| formula | symmetry | theory | remark | result |
|---|---|---|---|---|
| RbSn3As3 | Pnma | r²SCAN+rVV10 | - | mean net atomic charge of Rb from Bader analysis 0.77 e; mean net atomic charge of Sn from Bader analysis 0.54 e; mean net atomic charge of As from Bader analysis -0.79 e |
| CaPuGe2O7 | C2 | r²SCAN | - | volume per atom 14.5 A^3/atom |
| NbNi5 | F-43m | r²SCAN | - | number of electrons in occupied 4d states per Nb atom 4.4; normalized first moment of the occupied Nb 4d projected density of states about EF -3.00 eV; number of electrons in occupied 3d states per Ni atom 8.8; normalized first moment of the occupied Ni 3d projected density of states about EF -2.10 eV |
| MgSnP2O7 | P-1 | r²SCAN | - | effective mass of electrons (12° from the normal to the a–c plane) 0.81 m0; electron m* at 15° relative to the a axis 3.7 m0; me* at 13° from the ab-plane normal 4.8 m0 |
| TiNbIr2 | P4/mmm | r²SCAN | metallic, and in good metals electrons carry most of the heat | B/G 2.31; vl 5.38 km/s; shear wave velocity 2.82 km/s; Debye sound velocity vD 3.15 km/s; TD 377 K; minimum lattice thermal conductivity 0.99 W m⁻¹ K⁻¹ |
| Y3IrPd2Al3 | P-62m | r²SCAN | - | volume per atom 19.7 A^3/atom |
| Cs2AlPu3O12 | R-3m | r²SCAN | - | electron mass m* in the basal (ab) plane 4.2 m0; electron effective mass along c 6.5 m0 |
| SrIrSiO6 | P312 | r²SCAN | - | enthalpy of formation -2.06 eV per atom |